## BaTiO3 (perovskite, 8 f.u.) with 1 Sc-for-Ti and 1 Ta-for-Ti substitutions, most stable arrangement identified, unstressed, Cm (No. 8), pseudo-cubic frame a ≤ b ≤ c, mechanically clamped monodomain at 0 K
PBEsol results
remark: the same calculation in r2SCAN+rVV10 missed its lab check; the cell is polar, so this may be a frozen ferroelectric's response
static relative permittivity εr (lowest principal value): 30.4
intermediate principal component of the diagonalized static dielectric tensor: 65.9
largest eigenvalue of the static dielectric tensor: 74.4

## cyclo[CHCHCHCHCHCHCHCH](ads) on Cu(111)
r²SCAN+rVV10//rev-vdW-DF2 results
remark: the same calculation in rev-vdW-DF2 missed its lab check on binding energies
harmonic Gibbs free energy of adsorption at 10 Pa and 200 °C: -1.20 eV
harmonic Gibbs free energy of adsorption at 10 Pa and 300 °C: -0.93 eV
harmonic Gibbs free energy of adsorption at 10 Pa and 400 °C: -0.66 eV

## amorphous In-Zn-O with In:Zn = 1:3, In atom (neighbours O at 2.09, 2.09, 2.18, 2.20 and 2.22 Å; nearest metal Zn at 2.96 Å; 4.6 Å from the defect) at interstitial H (charge 0; as H on metal; nearest metals Zn at 1.6 Å, Zn at 1.7 Å, Zn at 2.8 Å, In at 2.9 Å and Zn at 3.4 Å)
HSE06 on r²SCAN geometries results
remark: a learned potential made the glass; the structure isn't a minimum in HSE06; this method's Ga and In couplings were 30 to 70% too small in two measured radicals; the isotropic part lacks core polarization; this form is never the stable one in HSE06
A_iso(¹¹⁵In): -45.1 MHz
principal hyperfine parameter Aii of ¹¹⁵In (smallest in magnitude): -44.6 MHz
¹¹⁵In A-tensor principal value (middle by absolute value): -44.8 MHz
¹¹⁵In hyperfine interaction along the principal axis of strongest coupling: -46.0 MHz

## amorphous SiO2 slab bearing 4.1 OH per square nanometer of surface, loss peak (mostly the bend of OH bonded to Si) in the infrared difference spectrum (after less before, reacting groups only, field normal to the surface, 20 cm-1 line width) of the step O-H* + SiH3(NiPr2) → O-SiH3* + HNiPr2, 1.5 nm² per periodic cell
r²SCAN+rVV10 results
remark: such values missed their lab check in r2SCAN+rVV10; one small patch, and a learned potential made the glass; the product may have lower forms
harmonic vibrational frequency: 1067 cm⁻¹

## an isolated pair of neutral Ti and Cr atoms, lowest electronic state found, relative to the separate atoms
scalar-relativistic CCSD(T) results
remark: not checked against measurements
pair potential V(r) at r = 1.2 Å: 16.71 eV
pair potential V(r) at r = 1.3 Å: 8.396 eV
pair potential V(r) at r = 1.8 Å: -0.611 eV

## wurtzite AlN with 12.5% Sr and 12.5% Zr on the cation sublattice, relaxed lattice parameters and positions (zero stress), one Al36Sr6Zr6N48 SQS, no configurational averaging
r2SCAN results
remark: the same calculation in r2SCAN+rVV10 missed its lab check
thickness-extensional coupling factor squared, k_t²: 5.7 %

## 4H-SiC, complex of a carbon interstitial and a phosphorus substitutional on silicon, 4H polytype, charge -1, on the Si site with 4 C at 1.89 to 1.90 Å, atom: Si with 5 C at 1.84 to 2.08 Å, 2.1 Å from the defect
PBEsol ΔSCF on r²SCAN geometries results
remark: such values missed their lab check; the frozen core may make Si's shifts 10 to 20% too large
ΔEB(Si 2p) relative to the same site in the perfect lattice: -0.61 eV
Si 2p core-level shift with respect to the site-averaged pristine bulk value: -0.59 eV

## cubic AlP in F-43m, cubic, 1/6[11-2](111) slip, glide set, on the plane adjacent to a pre-existing intrinsic stacking fault, as in twinning
PBEsol on r²SCAN geometries results
remark: not checked against measurements
unstable stacking energy measured from the perfect lattice, with relaxation only perpendicular to the slip plane: 1429 mJ/m²
generalized stacking fault energy (GSFE) at the end of the slip path, referenced to the perfect crystal, relaxed only normal to the fault plane: 6.6 mJ/m²